DFT results

Compound; Symmetry; Functional; Result
Ti3TlN; Pm-3m; r²SCAN; mean atomic volume 14.9 Å³/atom
CsGaSe2-mC16; -; DD-r²SCANH with spin-orbit coupling; computed energy gap 4.41 eV
MoNaO3; Pnma; r²SCAN; "ρ_calc 4.90 g/cm3; energy above the lowest-energy combination of other phases 6 meV/atom; crystal binding energy relative to isolated atoms 5.24 eV atom⁻¹; DOS at E_F 0.23 per eV per atom"
NbO6TlW; R3m; r²SCAN; formation enthalpy -2.24 eV atom⁻¹
CsCl-type LiPd; Pm-3m; GGA-PBEsol; "resistivity anisotropy ρ_max/ρ_min 1.00; intrinsic (phonon-limited) resistivity along the easy transport direction at 300 K 3.40 μΩ-cm; resistivity of a square wire of width 8 nm at 300 K 12.5 μΩ-cm; Drude transport lifetime τ_tr at T = 300 K 28.1 fs; DFT-PBEsol intraband plasma frequency 7.15 eV; phonon-limited electrical resistivity at 77 K from the Ziman formula 0.60 μΩ-cm"
CN2Zn; I-4m2; r²SCAN, on the structure from HSE06, of the electrons alone, at long wavelengths; "refractive index from the r2SCAN meta-GGA 1.852; optical birefringence from the r2SCAN functional 0.588"
L12 Tl3Yb; -; GGA-PBEsol; "coherence length ξ of the defect-free superconductor 2838 nm; electron–phonon coupling constant times mean square phonon energy 23 meV²; defect-free London length λ_L 35 nm; Allen–Dynes logarithmic average frequency 6.2 meV"
YZrTaO6; Cc; r²SCAN; "ρ_calc 7.04 g/cm3; energy above the lowest-energy combination of other phases 35 meV/atom; crystal binding energy relative to isolated atoms 7.46 eV atom⁻¹"